Calculated properties

When FeAuSb$_4$ in P2$_1$/c is calculated with SCAN+rVV10 (remark: doubtful: it includes the strain energy of another functional's geometry), the E$_f$ is -0.04 eV atom⁻¹.
When the (001) surface plane of V$_3$Cr$_2$ in I4/mmm (7.3-Å-thick slab) is calculated with r2SCAN meta-GGA, the surface energy γ is 2.77 J/m2.
When V$_{\mathrm{Sc}}$ (q = 0) in Sc$_2$HfN$_3$ in P-3m1 (supercell size: 24 atoms, reference: pure elements) is calculated with PET-OMAD-S (machine-learned potential), the formation enthalpy is 5.15 eV.
We ran r2SCAN+SOC on the (11-20) surface plane of SrLaCu$_2$Sb$_2$ in P-3m1 (8.8-Å-thick slab) and found that its workfunction is 3.23 eV.
When Sb_Se in ordered ZnS₀.₂₅Se₀.₂₅Te₀.₅ in I-4 (1 of 4 replaced) is calculated with HSE06 hybrid DFT (remark: doubtful), the M$_{tot}$ per cell is 1 μ_B.
When V$_2$W in P-3m1 is calculated with SevenNet-l3i5 (machine-learned potential) (remark: without LO-TO splitting), the ω$_{max}$(Γ) is 172 cm-1.
When the (111) surface plane of K$_2$VBr$_6$ in Fm-3m (11.7-Å-thick slab) is calculated with r2SCAN meta-GGA, the largest atomic spin magnetic moment is 1.166 μ_B.
We ran r2SCAN meta-GGA on Co$_{\mathrm{Si}}$ in epsilon-FeSi-type NiSi (sublattice concentration 1/16) and found that its substitution energy E$_{sub}$ is -1.11 eV.
When the (001) surface plane of Pt$_4$In in Imma (20.8-Å-thick slab) is calculated with r2SCAN meta-GGA, the workfunction is 4.65 eV.
We ran r2SCAN meta-GGA on Mo$_{\mathrm{Sn}}$ in ilmenite-type CaSnO$_3$ (sublattice concentration 1/6) and found that its lattice parameter along the a axis is 5.502 Å, its lattice constant c is 15.23 Å, its mean dopant–neighbour distance over the 6 closest atoms is 2.053 Å and its lattice volume change on a per-atom basis is -0.486 %.
When CsRbLa2O4 in P-6m2 is calculated with HSEsol, the calculated minimum direct band gap is 4.405 eV.
When a film, in (010) orientation, of Mn$_2$Rh$_3$Ge (~13 Å thick, indexed on the ordered crystal's axes, outermost Mn replaced by Cr) is calculated with DFT (PBEsol), the electronic density of states near the Fermi level (within about 0.2 eV) is 0.774 states/eV per atom, the spin polarisation of the electronic states near the Fermi level is 58.69 % and the largest atomic spin magnetic moment is 3.661 μ_B.
We ran r2SCAN+rVV10 on Cu$_{\mathrm{Ni}}$ in K$_2$PdNiH$_6$ in P-3m1 (sublattice concentration 1/6) (remark: doubtful: it includes the strain energy of another functional's geometry) and found that its substitution energy E$_{sub}$ is 0.89 eV.
We ran DFT (PBEsol) on a neutral Ge vacancy (site 4 of 8) in Ge2Si in Cm (72-atom cell, Ge-rich) (remark: doubtful) and found that its formation enthalpy is 2.29 eV.
We ran HSE06 hybrid DFT on CaAgZn$_4$ in F-43m and found that its electronic density of states near the Fermi level (within about 0.4 eV) is 0.351 states/eV per atom.
We ran HSE06 hybrid DFT on the (110) surface of Nb3W2Mo in P4mm (4.5 Å film) and found that its calculated energy gap is 0.00 eV.